DFT results

monoclinic CdSiO3 (space group P21/c), uniaxial [010] strain of +1%; HSE06; m_e* 0.39 m_0
C7H11NO5 (space group P-1), +1% uniaxial strain along [010]; r2SCAN (remark: doubtful); m_e* 6.81 m_0
BaBiCuS3 (space group Cmcm); HLE16 (remark: doubtful); m_e* 0.39 m_0
wurtzite AlP (space group P63mc), biaxially strained by -0.75% in the (0001) plane; LDA; m_e* 0.31 m_0